{"compound": "Ti5Si4", "space_group": "Pnma", "system": "dilute Co solute", "method": "r2SCAN", "solution energy of Co [eV]": 0.21, "Co solution enthalpy at saturation [eV]": 0.90, "Co-induced volume change per dopant atom [Å3]": -7.7}
{"compound": "Ti2InN", "space_group": "P63/mmc", "system": "dilute Co solute", "method": "r2SCAN", "solution energy of Co [eV]": 0.22, "Co solution enthalpy at saturation [eV]": 0.62, "Co-induced volume change per dopant atom [Å3]": -5.8}
{"compound": "Ta₅B₆", "space_group": "No. 65", "system": "dilute solid solution of cobalt", "method": "r2SCAN", "solution energy of Co [eV]": 0.88, "Co solution enthalpy at saturation [eV]": 1.14, "Co-induced volume change per dopant atom [Å3]": 7.1}
{"compound": "ordered Zr₀.₅Ti₀.₅N", "space_group": "No. 166", "system": "dilute solid solution of cobalt", "method": "r2SCAN", "solution energy of Co [eV]": 0.37, "Co solution enthalpy at saturation [eV]": 0.37, "Co-induced volume change per dopant atom [Å3]": -4.3}
{"compound": "MgZr3N4", "space_group": "I4/mmm", "system": "dilute Co solute", "method": "r2SCAN", "solution energy of Co [eV]": 0.88, "Co solution enthalpy at saturation [eV]": 0.88, "Co-induced volume change per dopant atom [Å3]": -1.0}
{"compound": "W3Mo", "space_group": "Fm-3m", "system": "dilute Co solute", "method": "PBEsol", "solution energy of Co [eV]": 1.03, "Co solution enthalpy at saturation [eV]": 1.21, "Co-induced volume change per dopant atom [Å3]": -4.3}
{"compound": "GaV₈C₄", "space_group": "No. 12", "system": "dilute solid solution of cobalt", "method": "r2SCAN", "solution energy of Co [eV]": 0.54, "Co solution enthalpy at saturation [eV]": 0.70, "Co-induced volume change per dopant atom [Å3]": -2.5}
{"compound": "Hf₅ScN₄", "space_group": "No. 12", "system": "dilute solid solution of cobalt", "method": "r2SCAN", "solution energy of Co [eV]": 1.98, "Co solution enthalpy at saturation [eV]": 2.80, "Co-induced volume change per dopant atom [Å3]": 12.2}
{"compound": "Nb₃B₂", "space_group": "No. 127", "system": "dilute solid solution of cobalt", "method": "LDA", "solution energy of Co [eV]": 0.70, "Co solution enthalpy at saturation [eV]": 1.12, "Co-induced volume change per dopant atom [Å3]": -6.4}
{"compound": "Ru₃Mo", "space_group": "No. 194", "system": "dilute solid solution of cobalt", "method": "PBEsol", "solution energy of Co [eV]": 0.03, "Co solution enthalpy at saturation [eV]": 0.17, "Co-induced volume change per dopant atom [Å3]": -3.1}
{"compound": "ε-Hf₃N₂", "system": "dilute solid solution of cobalt", "method": "PBEsol", "solution energy of Co [eV]": 1.42, "Co solution enthalpy at saturation [eV]": 2.36, "Co-induced volume change per dopant atom [Å3]": 9.6}